Calculated properties

Within vdW-DF, rock-salt YN (remark: without LO-TO splitting) is found to have a top optical phonon of 170 cm⁻¹.